DFT results

ScZr8, (10-10) film, about 7 Å thick ({11-20} on the underlying hexagonal axes), with Ta for the outermost Zr by DFT-r2SCAN → calculated band-gap energy 0.00 eV
W3Mo2S7Se3 (Cm, No. 8), ultrathin sheet, 2 ML by HSE06+D3(BJ) → calculated band-gap energy 1.44 eV